Formula, Space group, System, Functional, Remark, Result
monoclinic (P21/c) HfO2 with Sr on 6.25% of the cation sites and compensating vacancies on 3.12% of the O sites, -, "clamped to the polar phase's (001) plane at +2% biaxial strain, in its own lowest orientation, one quasi-random Hf30Sr2O62 cell", r²SCAN+rVV10, -, theoretical density 9.673 g/cm³; effective IR-active phonon frequency 329 1/cm
one Fe adatom on free-standing monolayer 1H-MoS₂ with a 21.8° pentagon/heptagon tilt grain boundary (S-S bonded), -, -, HSE06+rVV10 on r²SCAN+rVV10 geometries, the same calculation in r2SCAN+rVV10 missed its lab check, "Eb at the lowest-energy site, relative to the free atom (positive = bound) 4.80 eV; ETS − E_free atom for penetration through the sheet -3.87 eV; energy change from an adatom on the pristine sheet to the most stable site -3.76 eV; energy difference between the penetration transition state and an adatom on the pristine sheet, positive if the transition state is higher -2.84 eV"
"In-Ga-Zn oxide (amorphous, 1:1:4 metal atomic ratio)", -, "O atom (bonded to 1 Ga and 2 Zn; 2.73 Å from the defect) at interstitial H (charge +1; as a hydroxyl; nearest metals Zn at 2.3 Å, Zn at 2.4 Å, Zn at 2.4 Å, Zn at 2.6 Å and Zn at 2.7 Å)", HSE06 on r²SCAN geometries, such values missed their lab check; a learned potential made the glass; includes a lasting rearrangement of the glass, C_Q (e²qQ/h) of ¹⁷O 4.44 MHz
reaction AlI* → Al* + I* on Al-terminated θ-CuAl2(001), -, -, r²SCAN+rVV10//rev-vdW-DF2, this method puts whole depositions too far uphill, reaction energy with each species adsorbed separately -0.36 eV
the aqueous cleavage of the As-O bond of As(OH)2-OAs(OH)2 (a cluster model of the native oxide of a III-V compound of As) by OH⁻, -, "3 further explicit waters, etchant at 1 mol/L, associative path", ωB97M-V/C-PCM//B3LYP-D4, this method missed its lab check; the change with temperature is unreliable, log10 of the Eyring rate constant per bond (s⁻¹) at 80 °C and 1 M etchant 2.7
a free-standing (211) film of 5 cation layers cut from antipolar orthorhombic (Pbca) Hf0.5Zr0.5O2, -, "indexed on a 10.0 × 5.2 × 5.1 Å cell, Hf and Zr in alternate planes, with 4 H2O taken up on each face per 90 Å² cell", r²SCAN+rVV10, not checked against measurements; sensitive to the arrangement of H, "effective coordination number in cation layer 1, counted from the surface with the higher vacuum level 6.5; effective coordination number in cation layer 2, counted from the surface with the higher vacuum level 6.8; effective coordination number in cation layer 3, counted from the surface with the higher vacuum level 6.9; effective coordination number in cation layer 4, counted from the surface with the higher vacuum level 6.8; effective coordination number in cation layer 5, counted from the surface with the higher vacuum level 6.5"
N_O in amorphous In-Ga oxide (In:Ga = 1:5), -, "at an O site originally bonded to Ga at 1.87 Å, Ga at 1.91 Å, Ga at 1.92 Å", HSE06 (relaxed in HSE06), "a learned potential made the glass; not checked against measurements, and a related check on crystals missed; the RPA puts such levels lower in energy; one site in one model", (−1/+1) CTL below the CBM 0.73 eV
chlorine-passivated silicon (110) surface, -, "reaction GeH2(g) + Cl* → GeH2Cl* (insertion in a surface bond) at a surface Si atom, 1.25 nm² cell", r²SCAN+rVV10, includes the strain of a crowded layer, d(Ge–Si) at the TS (bond formed) 2.41 Å; d(Ge–Cl) at the TS (bond formed) 2.69 Å; TS bond length of the Si–Cl bond that is cleaved 2.39 Å; lower bound on the TS imaginary frequency 48 1/cm
a free-standing (100) film of 8 cation layers cut from anatase (I41/amd) TiO2, -, "at -2% biaxial strain, bare", one-shot HSE06 on r²SCAN+rVV10 orbitals and geometries, not checked against measurements, "E_surf (mean of both faces, relative to the equally strained crystal) 0.6 J/m2"
Ni3P-type Ta₃Ge, -, r2SCAN structure, PBEsol + Boltzmann transport with a constant mean free path, the same calculation in r2SCAN missed its lab check, "ordinary RH at 295 K (H ∥ a, low-field limit, negative if electron-like) 9.13 ×10⁻¹⁰ m³/C; ordinary Hall coefficient R0 in the low-field limit (T = 295 K, H ∥ c, negative for electrons) 12.4 ×10⁻¹⁰ m³/C; low-field ordinary Hall constant at 295 K, averaged over field directions (positive if hole-like) 10.2 ×10⁻¹⁰ m³/C"
amorphous InGaZnO₄ quenched at 3 K/ps, -, "Zn atom (bonded to 4 O; 3.89 Å from the defect) at an O vacancy (charge 0; the missing O was bonded to 1 In and 2 Ga; nearest metals Ga at 1.5 Å, Ga at 1.7 Å, In at 2.4 Å, In at 3.2 Å and Ga at 3.6 Å)", r²SCAN, such values missed their lab check; a learned potential made the glass, zinc-67 quadrupolar coupling C_Q 22.2 MHz; asymmetry parameter of the nuclear quadrupole interaction 0.87
SiO₂ (amorphous), -, "reaction Si-O + H2 → Si-H + H-O of one molecule with one Si-O bond, at one 1.62 Å bond picked as typical, with the attacked Si bonded to 4 O, and the leaving O to 2 Si at an angle of 139° to the bond", PBE0-D3(BJ) on r²SCAN+rVV10 geometries, not checked against measurements; a learned potential made the glass, energy of the pre-reaction complex relative to the gas-phase molecule and the bare glass -0.06 eV
Cu(111) with adsorbed CF₃C(O)₂CHC(O)O, -, -, RPBE//rev-vdW-DF2, the same calculation in rev-vdW-DF2 missed its lab check, "formation energy referenced to gas-phase H₂O, CH₄, HF and H₂ 11.72 eV"
"amorphous Si₃N₄, surface groups: 4.3 NH₂/nm² + 4.3 NH/nm²", -, "tetrakis(dimethylamido)hafnium adsorbed, 1.16 nm² cell, gas at 10 Pa", transition-state theory on rev-vdW-DF2//r²SCAN+rVV10, not checked against measurements; one patch of a glass that a learned potential made; the adsorbed molecule has a nearly broken bond; the slab has a lower form, "log10 of the equilibrium site occupancy (fraction of sites) by the intact molecule at 250 °C, neglecting reactions -11.5"
bulk LaF₃ crystal, P-3c1, etch reaction LaF3(s) + 3 HNMe2(g) → La(NMe2)3(g) + 3 HF(g), RPBE//r²SCAN+rVV10, only r2SCAN+rVV10 has a lab check's verdict, overall reaction energy per removed atom 7.15 eV
gas-phase dissociative electron attachment e⁻ + Nb(O)Me → NbMe + O⁻, -, -, PBE0-D3(BJ)//ωB97X-D3(BJ), not checked against measurements, thermochemical threshold at 0 K 5.98 eV
a-SiCN:H with 21 at.% H (modeled as Si₄₆N₃₂C₂₆H₂₈), -, "one Ar atom, at one cell's bottleneck, in a ring of 6 Si, 3 C and 3 N atoms, centred 1.29 Å from the nearest atom of the undisturbed glass, closest contact Ar to H 1.98 Å", r²SCAN+rVV10, not checked against measurements; the glass is a bond-switching model, "permeation barrier (highest point on the lowest-barrier path through the glass, relative to the free gas) 4.81 eV; activation energy for diffusion, from the most stable site to the top of the easiest path through the glass 4.98 eV; ZPE-corrected minus uncorrected permeation barrier 0.04 eV"
the reaction MoO2Br* → MoOBr* + O* on Si-terminated hexagonal MoSi2(10-11), -, -, r²SCAN+rVV10//rev-vdW-DF2, this method puts whole depositions too far uphill, reaction energy with each species adsorbed separately -0.02 eV
Si dangling bond (backed by two O and one Si) with added Cl near the interface of SiO2 on Si(110), -, 1.4 Å into the amorphous SiO2 from interface 1, HSE06, "one site in one model; the site was built around H, so may be tight; a lower structure may be missing; not checked against measurements", "passivation energy relative to Cl₂ molecules (negative if exothermic) with the Fermi level at Si midgap -2.69 eV; reaction energy for passivation by HCl with release of 1/2 H₂ (EF at Si mid-gap, negative = exothermic) -1.71 eV"
gas-phase reaction IrCp(C2Me2)(CO) → IrCp(CO) + butyne, -, "C2Me2: 2-butyne, butyne: 2-butyne", a collision-limit estimate on r²SCAN-D4//PBE0-D3(BJ), not checked against measurements; a ground state's spin is unsure, "log10(k∞,max/s⁻¹) at 200 °C -6.4; log10(k∞,max/s⁻¹) at 300 °C -1.8; log10(k∞,max/s⁻¹) at 400 °C 1.3"
"aqueous conversion of [Ce(NH3)(OH)(H2O)6]²⁺ (distorted square antiprismatic, doublet) to [Ce(NH3)(OH)(H2O)5]²⁺ (pentagonal bipyramidal, doublet)", -, balanced by liquid water, LC-ωPBE-D3(BJ)/SMD//B3LYP-D4 with no outer waters, not checked against measurements, standard-state Gibbs free energy change (25 °C) -2.4 kJ/mol
rock-salt GaN co-doped with 33.3 at.% Mg and 16.7 at.% Ta (cation basis), -, "stress-free, one quasi-random Ga24Mg16Ta8N48 cell", PBEsol, not checked against measurements, lattice parameter a 4.306 Å
P21/c Hf₀.₅Zr₀.₅O₂ with 3.12% of the cations replaced by Sc and 3.12% by P, -, "stress-free, one quasi-random Hf15Zr15ScPO64 cell", r²SCAN+rVV10, not checked against measurements, shortest pseudocubic lattice parameter 5.129 Å; intermediate pseudocubic lattice parameter 5.165 Å; longest cell edge in the pseudocubic setting 5.312 Å
transition state of the gas-phase abstraction Ru(cymene)(tmm) + CH3 → Ru(cyclo[C(C(CH3)2)CHCHC(CH3)CHCH])(tmm) + CH4, -, "doublet path; cymene: p-cymene, tmm: trimethylenemethane", ωB97X-D3(BJ), -, breaking C–H bond length 1.28 Å; Mayer bond order for the C-H bond being cleaved 0.51; forming C–H bond length 1.42 Å; C–H Mayer bond order (forming bond) 0.53
pristine rhodium (111) substrate, -, "C atom (bonded to 3 H, and to Rh of the surface) of intact adsorbed AlMe2Cl, coverage 1.01 per nm²", RPBE ΔSCF on r²SCAN+rVV10 geometries, "not checked against measurements; partly dissociated, with a bond stretched by over 18%; at best metastable, as a reacted form is lower", "C 1s XPS chemical shift vs. gas-phase Al(CH3)2Cl (its C bonded to 3 H and Al), corrected by adding the work function of the surface without the adsorbate -1.31 eV"
gas-phase reaction SiH3(NEt2) + H2O → SiH3(OH) + HNEt2, -, -, transition-state theory on ωB97M(2)//PBE0-D3(BJ), not checked against measurements; the barrier from the reactants' complex may be much higher, base-10 logarithm of the per-molecule reaction rate in s⁻¹ at 200 °C and p(co-reactant) = 100 Pa -6.1; base-10 logarithm of the per-molecule reaction rate in s⁻¹ at 300 °C and p(co-reactant) = 100 Pa -4.7; base-10 logarithm of the per-molecule reaction rate in s⁻¹ at 400 °C and p(co-reactant) = 100 Pa -3.7
gaseous Mo(iPr)Cl5, -, -, PBE0-D3(BJ), -, "d(Mo-C), centre to ligand 2.267 Å; shortest Mo-Cl bond in the coordination sphere of the central atom 2.256 Å; longest Mo-Cl bond length, centre to ligand 2.370 Å; IAO net atomic charge on the central molybdenum atom 1.18 e; central-atom Mo charge from Bader charge analysis 2.07 e"
gallium nitride (GaN), -, "copper substitutional on gallium, charge -1, spin 1/2, about Cs symmetry, nucleus: Cu with 4 N at 1.96 to 2.05 Å, part of the defect and with the most spin", r²SCAN on HSE06 geometries, "transition-metal guests' couplings missed their lab check; much of the isotropic part may be the PAW potential's error; the orbital term is left out, and may be large", copper-63 isotropic hyperfine parameter -180 MHz
cyclic C(CH₃)CH₂CH₂CHCH adsorbed on the Ir(111) surface, -, -, rev-vdW-DF2, -, Bader charge on the adsorbate (net) -0.02 e; Δφ on adsorption at 1.03 nm² per adsorbate -1.13 eV; highest unscaled harmonic adsorbate frequency ω_max 3006 1/cm
germanium (Ge), -, substitutional potassium impurity, r²SCAN with HSE06 band edges, an unsure finite-size correction; a charge may not be stable; not converged with the cell's size; this method missed its lab check on levels, zero-phonon energy for hole capture at a centre of charge -2 0.54 eV
monoclinic hafnium oxide, P2₁/c, "carbon interstitial defect, net spin 1 μB at charge -3 and 0 μB at charge -4, in a metastable form at charge -4", DD-r²SCAN, "one charge is never the lowest (negative U); the same atoms are lower as another defect; such barriers missed their lab check, and real ones can be far lower", "Eb,n (classical, CC diagram, q = -3 before capture) 0.02 eV; Marcus electron-capture barrier, q = -3 0.00 eV"
monoclinic ZrO2, P21/c, "W migration by the interstitial mechanism, path: the lowest for long-range travel along one line, charge +2", PBEsol, not checked against measurements, diffusion barrier 3.21 eV